DFT results

Formula  Symmetry  System  Theory  Net f spin on the atom (in its PAW sphere) [electrons]
ordered Hf0.5Zr0.5O2  Pc  C-on-O substitution, polar orthorhombic phase, Hf and Zr in alternate (001) planes, charge +3, spin 1/2, on the O site with 2 Hf and 2 Zr at a mean 2.19 Å, about C1 symmetry, nucleus: Zr with 6 O at 2.06 to 2.19 Å and 1 C at 2.32 Å, 2.32 Å from the atom with the most spin  HSE06  0.001